At the PBEsol on HSE06 geometries level, Be on Al's site next to Zn on Al's site in wurtzite AlN [P63mc] (charge -1, spin 1/2, about Cs symmetry) shows a summed spin population Σρ(Al) of 0.03 electrons, a summed spin population Σρ(Be) of 0.00 electrons, a summed spin population Σρ(N) of 0.91 electrons and a summed spin population Σρ(Zn) of 0.06 electrons.